{"formula": "tetragonal V5Mo intermetallic", "sg": "P4/mmm", "xc": "RPA@r²SCAN", "ΔEf [eV/atom]": 0.0}
{"formula": "rhombohedral ZrV2N3 (zirconium vanadium nitride)", "sg": "R32", "xc": "MACE-MPA-0 (machine-learned potential)", "ΔEf [eV/atom]": -1.2}
{"formula": "Ag2ZnSiS2TeSe", "sg": "P1", "xc": "DFT (LDA)", "remark": "doubtful: it includes the strain energy of another functional's geometry", "ΔEf [eV/atom]": -0.3}
{"formula": "TaRu5", "sg": "Cmmm", "xc": "MS-B86bl", "ΔEf [eV/atom]": -0.1}